180° wall with an (010) wall plane in the polar o-phase (Pca2_1) of ZrO2, with the tetragonal pattern reversed and the polar layers shifted by half a cell, strained across the polar axis by -1.5% along a and 0% along b | r²SCAN+rVV10 | mean bond length of Zr (inside a domain) 2.153 Å | mean bond length of Zr (at the wall) 2.154 Å | mean bond length of Zr (at the moving wall's transition state) 2.224 Å